Q: What does r²SCAN give for sulfur at a substitutional site next to interstitial hydrogen in diamond (carbon)?
A: The pair binding energy for S_C^+1 + H_i^0 -> (S_C–H_i)^+1 (energy released on pairing) is 2.86 eV, the pair binding energy for S_C^0 + H_i^0 -> (S_C–H_i)^0 (energy released on pairing) is 2.75 eV and the pair binding energy for S_C^0 + H_i^-1 -> (S_C–H_i)^-1 (energy released on pairing) is 1.56 eV.